Simulation summary

LDA run on wurtzite AlN with 16.7% Ca and 16.7% Ge on the cation sublattice, zero external stress, random alloy modelled by one Al₃₂Ca₈Ge₈N₄₈ SQS, no domain walls (remark: not checked against measurements) finished: piezoelectric constant e33 = 1.33 C/m², piezoelectric constant e31 = -0.60 C/m², piezoelectric constant e15 = -0.40 C/m², piezoelectric constant e31,f of a clamped film = -1.10 C/m²